According to r²SCAN, CrB-type GeY in Cmcm (300 K) has a frequency below which heat is carried (50%) of 111 cm-1 and a frequency below which heat is carried (90%) of 158 cm-1.
According to r2SCAN + SOC, electrons in Ca2GaAlO5 in Ima2 has a Seebeck coefficient at 900 K (doping 1e+18 per cm³) of -538 μV/K, a Seebeck coefficient at 900 K (doping 1e+19 per cm³) of -342 μV/K and a Seebeck coefficient at 900 K (doping 1e+20 per cm³) of -160 μV/K.